PtRhO₄ (P2/m)
functional: r²SCAN
imaginary part of the interband dielectric function at 3 eV: 6.3
imaginary part of the interband dielectric function at 5 eV: 9.3

C16H16N2O (P21)
functional: r²SCAN+rVV10
calculated band gap: 3.30 eV

Y₂Rh₅Ga₂Bi (P4/mbm)
functional: r²SCAN
minimum rhodium–gallium bond distance d_min: 2.47 angstrom
minimum yttrium–gallium bond distance d_min: 2.82 angstrom
minimum rhodium–bismuth bond distance d_min: 2.86 angstrom

Mg₄Ir₂InGe (P6̄m2)
functional: r²SCAN
imaginary part of the interband dielectric function at 3 eV: 7.7
imaginary part of the interband dielectric function at 5 eV: 9.5

Sc5TaCo6 (Immm)
functional: r²SCAN
electronic DOS at the Fermi energy: 0.32 per eV per atom

MgHf₃Zr₂N₆ (C2/m)
functional: r²SCAN
electronic DOS at the Fermi energy: 0.18 per eV per atom

Ca₃Mn₂Cu₂Sb₄ (P3̄m1)
functional: r²SCAN
number of 3d electrons per manganese atom in filled states: 5.4
centroid of the occupied Mn 3d PDOS (EF = 0): -4.07 eV
number of 3d electrons per copper atom in filled states: 9.8
centroid of the occupied Cu 3d PDOS (EF = 0): -3.42 eV
number of 5s electrons per antimony atom in filled states: 1.7
centroid of the occupied Sb 5s PDOS (EF = 0): -10.12 eV

Na₂YInO₄ (P2/m)
functional: r²SCAN
atomic volume: 13.1 Å^3/atom

Y₄MgRh₂Cu (P4/mmm)
functional: r²SCAN
average imaginary part of the interband relative permittivity (800–2500 nm): 25

LiBiZnF₆ (P3̄1c)
functional: r²SCAN
electric field gradient Vzz at Li: -0.024 ×10²¹ V/m²
Li quadrupolar asymmetry parameter ηQ: 0.00
magnitude of the Li quadrupole coupling constant: 0.024 MHz
highest Li NQR frequency: 0.012 MHz
electric field gradient Vzz at Bi: -5.68 ×10²¹ V/m²
Bi quadrupolar asymmetry parameter ηQ: 0.00

ScGa₃N₄ (Cm)
functional: r²SCAN
incompressibility: 178 GPa

Ce₄UO₁₀ (I4/m)
functional: r²SCAN+U
Ce 5d projected DOS at the Fermi level (states/eV per Ce atom): 0.018
Ce 4f projected DOS at the Fermi level (states/eV per Ce atom): 1.80
U 6d projected DOS at the Fermi level (states/eV per U atom): 0.009
U 5f projected DOS at the Fermi level (states/eV per U atom): 0.17
O 2p projected DOS at the Fermi level (states/eV per O atom): 0.014

Pt₅Cu₂Sn (Pbam)
functional: r²SCAN
N(EF) including spin-orbit coupling: 0.58 per eV per atom

V3RhIr2 (P4/mmm)
functional: r²SCAN
unscreened intraband plasma energy: 6.04 eV
lowest principal unscreened plasma frequency: 5.23 eV
lowest plasmon energy: 12.15 eV
solar-weighted absorptance of an optically thick sample: 36 %
T_lum (film thickness 10 nm): 10 %
width of the hyperbolic frequency range: 0.00 eV

C₆H₁₇AsN₂O₅ (P1̄)
functional: r²SCAN with spin–orbit coupling
spin splitting of the valence band: 0.00 meV
valence-band linear Rashba/Dresselhaus spin-splitting coefficient: 0.00 eV Å
CB spin splitting: 0.00 meV
conduction-band spin-splitting constant α: 0.00 eV Å

europium orthochromite (EuCrO₃)
functional: r²SCAN+U
number of 5d electrons per europium atom in filled states: 1.1
centroid of the occupied Eu 5d PDOS (EF = 0): -3.82 eV
number of 4f electrons per europium atom in filled states: 6.3
centroid of the occupied Eu 4f PDOS (EF = 0): -1.18 eV
number of 3d electrons per chromium atom in filled states: 4.1
centroid of the occupied Cr 3d PDOS (EF = 0): -2.53 eV

C₁₆H₉F₄IN₄O (P1̄)
functional: r²SCAN+rVV10
shortest C–C distance: 1.38 angstrom
minimum carbon–iodine bond distance d_min: 2.09 angstrom

RbK₂BAs₂ (C2/c)
functional: r²SCAN+rVV10
number of 4p electrons per rubidium atom in filled states: 6.0
centre of gravity of the occupied Rb 4p states with respect to the top of the valence band: -11.75 eV
number of 3p electrons per potassium atom in filled states: 6.0
centre of gravity of the occupied K 3p states with respect to the top of the valence band: -14.52 eV
number of 2p electrons per boron atom in filled states: 2.5
number of 4s electrons per arsenic atom in filled states: 1.6

RbNdTa2O7 (P4/mmm)
functional: r²SCAN
magnitude of the Ta quadrupole coupling constant: 1043 MHz
highest Ta NQR frequency: 223 MHz

SrDy2CuO5 (Pnma)
functional: r²SCAN+U
ΔEf: -3.08 eV per atom

Ba₂BiGeS₅ (Cmc2₁)
functional: r²SCAN+rVV10
N(EF) including spin-orbit coupling: 0.10 per eV per atom

CaPu₂F₁₁ (Ibam)
functional: r²SCAN+U
minimum plutonium–fluorine bond distance d_min: 2.11 angstrom
minimum calcium–fluorine bond distance d_min: 2.36 angstrom

Sc₃Zr₅ (Pmm2)
functional: r²SCAN
stiffness matrix element C11: 146 GPa
stiffness matrix element C12: 45.4 GPa
stiffness matrix element C13: 47.0 GPa
stiffness matrix element C22: 141 GPa
stiffness matrix element C23: 48.5 GPa
stiffness matrix element C33: 135 GPa

Ag₃Cu₂PuO₆ (C2/m)
functional: r²SCAN+U
hull distance: 88 meV atom⁻¹
ρ: 7.97 g cm⁻³

FeNiRhGa (F4̄3m)
functional: r²SCAN
electronic DOS at the Fermi energy: 0.98 per eV per atom

Sr2Mn2O4Se (Pnma)
functional: r²SCAN
atomic volume: 17.0 Å^3/atom

Sc2Rh2Ga3 (C2/m)
functional: r²SCAN
stiffness matrix element C11: 162 GPa
stiffness matrix element C12: 102 GPa
stiffness matrix element C13: 84.5 GPa
stiffness matrix element C22: 218 GPa
stiffness matrix element C23: 112 GPa
stiffness matrix element C33: 173 GPa

CsMnPuS₃ (Cmcm)
functional: r²SCAN+rVV10
electron DOS mass mde: 1.8 m_0
conduction-band effective DOS at 300 K: 6.2e+19 per cm³
separation between the lowest conduction band and the next one of the same spin: 0.04 eV
absolute energy difference between the majority- and minority-spin conduction band edges: 1.43 eV
mh: 1.2 m_0
valence-band density-of-states effective mass: 1.7 m_0

Hf₃NiAl₃Si₂ (P6̄2m)
functional: r²SCAN
average imaginary part of the interband relative permittivity (800–2500 nm): 34

CaBiO₂(NO₃) (Imm2)
functional: r²SCAN+rVV10
in-plane conduction-band effective mass: 1.2 m_0
electron DOS mass mde: 1.8 m_0
conduction-band effective DOS at 300 K: 6e+19 per cm³
ΔE to next CB: 1.46 eV
mh: 4.9 m_0
in-plane hole effective mass: 3.5 m_0

Co₂AlO₄ (Imma)
functional: r²SCAN+U
electron DOS mass mde: 0.96 m_0
conduction-band effective DOS at 300 K: 2.3e+19 per cm³
separation between the lowest conduction band and the next one of the same spin: 0.30 eV
mh: 6.8 m_0
valence-band density-of-states effective mass: 8.0 m_0
effective density of states at the valence band edge at 300 K: 5.7e+20 per cm³

Sr₂NiAgP₂ (P6̄m2)
functional: r²SCAN
imaginary part of the interband dielectric function at 3 eV: 7.1
imaginary part of the interband dielectric function at 5 eV: 6.7